{"compound": "monoclinic Fe2MoO4", "space_group": "C2/m, No. 12", "method": "HSE06", "calculated band gap [eV]": 1.75}
{"compound": "Y3IrO7", "space_group": "P21/m", "method": "HSE06", "calculated band gap [eV]": 1.74}
{"compound": "orthorhombic YNiHf2N4", "space_group": "Cmcm, No. 63", "method": "HSE06", "calculated band gap [eV]": 0.50}
{"compound": "Fr2KAl3F12", "space_group": "R-3m", "method": "r²SCAN", "calculated band gap [eV]": 7.72}